First-principles data

- CrAgTe$_{2}$ in R3m, No. 160, +2% biaxial strain in the (0001) plane: PBE unit-cell parameter a 4.193 Å, cell parameter along the c axis 21.33 Å, volumetric mass density 6.368 g cm⁻³, average distance from each atom to its closest neighbor 2.758 Å, distance from silver to the closest atom in its first coordination shell 2.718 Å, longest Ag bond length in the first coordination shell 3.045 Å
- W2Mo2SSe7 in Cm, +0.75% biaxial strain in the (100) plane: PBE+D3(BJ) unit-cell parameter a 25.96 Å, unit-cell edge length b 3.286 Å, cell parameter along the c axis 5.690 Å, volumetric mass density 8.026 g cm⁻³, average distance from each atom to its closest neighbor 2.502 Å, distance from tungsten to the closest atom in its first coordination shell 2.414 Å
- CoNi4Si10 in I4/mmm, +0.5% biaxial strain in the (001) plane: PBE unit-cell parameter a 3.854 Å, cell parameter along the c axis 26.84 Å, volumetric mass density 4.785 g cm⁻³, average distance from each atom to its closest neighbor 2.336 Å, distance from silicon to the closest atom in its first coordination shell 2.330 Å, longest Si bond length in the first coordination shell 2.725 Å
- NbCrCuO$_{4}$ in C222$_{1}$, No. 20: PBE+U unit-cell parameter a 7.732 Å, unit-cell edge length b 9.216 Å, cell parameter along the c axis 12.57 Å
- Nb$_{2}$SrBaO$_{6}$ in P4/mmm, No. 123, at 3 GPa: PBE unit-cell parameter a 4.072 Å, cell parameter along the c axis 8.140 Å, volumetric mass density 6.235 g cm⁻³, average distance from each atom to its closest neighbor 2.194 Å, average of the 6 shortest interatomic distances from the Nb site 2.036 Å
- ordered GaP$_{0.2}$As$_{0.8}$ in R3m, No. 160: PBEsol unit-cell parameter a 3.971 Å, cell parameter along the c axis 48.62 Å, volumetric mass density 5.095 g cm⁻³, average distance from each atom to its closest neighbor 2.419 Å, distance from phosphorus to the closest atom in its first coordination shell 2.358 Å, longest P bond length in the first coordination shell 2.407 Å
- CrCoSr$_{3}$O$_{6}$ in R$\bar{3}$c, No. 167: PBE+U unit-cell parameter a 9.607 Å, cell parameter along the c axis 10.74 Å
- WNbS3Te in P-6m2, -2.4% uniaxial strain along [11-20]: PBE+D3(BJ) unit-cell parameter a 3.249 Å, cell parameter along the c axis 25.44 Å, volumetric mass density 7.270 g cm⁻³, average distance from each atom to its closest neighbor 2.518 Å, distance from niobium to the closest atom in its first coordination shell 2.443 Å, longest Nb bond length in the first coordination shell 2.809 Å